When the aqueous cleavage of the Si-N bond of Si(NH₂)(OH)₂-NHSiH₃ (a cluster model of silicon nitride) by the HO₂⁻ anion with its O-O bond intact (associative attack at 1 molar etchant, with 3 more water molecules included explicitly) is calculated with B3LYP-D4/C-PCM (remark: this method missed its lab check; a deeper minimum may come first, from which it would be higher; ωB97M-V's Si-N barriers are far below those from measured etch rates), the Gibbs energy rise at 25 °C (between the two points that set ωB97M-V's barrier) is 49.4 kJ/mol. We ran B3LYP-D4/C-PCM on the aqueous cleavage of the Si-C bond of Si(OH)3-C6H5 (a cluster model of a low-k film, as made or after a plasma) by HF (3 further explicit waters, etchant at 1 mol/L, direct path with no adduct) (remark: this method missed its lab check) and found that its Gibbs energy rise at 25 °C (between the two points that set ωB97M-V's barrier) is 111.0 kJ/mol.